## GeSi7 in #156, same cell size and shape as SnSi7
DFT-r2SCAN results
calculated smallest direct gap: 1.045 eV

## LiSr2AgO4 in #123
DFT-HSE06 results
calculated smallest direct gap: 2.441 eV

## Cd3Hg2Se5 in #160
DFT-HSE06 results
calculated smallest direct gap: 0.674 eV

## ZrPtS2Se2 in #164
HSE12 results
calculated smallest direct gap: 1.631 eV

## SrMgS2O8 in #148
DFT-r2SCAN results
calculated smallest direct gap: 7.112 eV

## ZnSiP2 in #33
optB88-vdW results
calculated smallest direct gap: 1.573 eV
experiment: ZnSiP2 (I-42d): smallest direct gap = 3.03 eV (80 K, thermoreflection)

## RaAuTeF in #129
mBJ results
calculated smallest direct gap: 0.928 eV

## Cs2PdH4 in P42/mnm
DFT-HSE06 results
calculated smallest direct gap: 4.199 eV

## Ca2HfSnO6 in #12, same cell size and shape as Sr2HfSnO6
PBEsol0 results
calculated smallest direct gap: 6.060 eV

## K2Mg2PAs in P4mm
LAK results
calculated smallest direct gap: 2.338 eV

## LiYSe2 in R-3m
DSH results
calculated smallest direct gap: 3.920 eV

## Rb2LiTcO4 in #82
DFT-r2SCAN results
calculated smallest direct gap: 0.773 eV